{"compound": "Li12O4ICl3", "space_group": "No. 229", "method": "DFT (r2SCAN)", "magnetization M [μB/atom]": 0.00}
{"compound": "CaGeN2", "space_group": "I-42d", "method": "DFT (r2SCAN)", "optical dielectric constant calculated with r2SCAN": 5.21}
{"compound": "Li3Sb(OH)6Cl2", "space_group": "No. 5", "system": "(310) face", "method": "r2SCAN+rVV10", "surface energy [J m⁻²]": 0.38}
{"compound": "BiIn2O3F3", "space_group": "No. 62", "system": "(010) face", "method": "r2SCAN+rVV10", "surface energy [J m⁻²]": 0.90}